orthorhombic Zn5Ba2O7 (No. 36) by DFT-r2SCAN → D_calc 5.93 g cm⁻³, decomposition energy (negative if stable) 79 meV/atom, cohesive energy 4.15 eV per atom
orthorhombic ordered CdSb0.5As0.5 (No. 29), temperature: 300 by Boltzmann equation in r2SCAN+rVV10 → isotropic average of the lattice thermal conductivity tensor at 300 K (Boltzmann transport, r2SCAN meta-GGA) 0.95 W/(m K), minimum over directions of the lattice thermal conductivity κl at 300 K from r2SCAN Boltzmann transport 0.84 W/(m K), lattice thermal conductivity anisotropy ratio κ_max/κ_min at 300 K (BTE, r2SCAN) 1.33, mean ratio of phonon line width to phonon frequency at 300 K (DFT-BTE, r2SCAN) 4.15 %, r2SCAN BTE coherent share of κ_lat at 300 K 13.50 %
tetragonal V3Zn2Pb2AgO12 (No. 142) by r2SCAN+U → formation energy -1.94 eV per atom
YZr2N3 (P-3m1) by DFT-r2SCAN → D_calc 6.79 g cm⁻³, decomposition energy (negative if stable) 10 meV/atom, cohesive energy 6.94 eV per atom, density of states at the Fermi energy 0.26 per eV per atom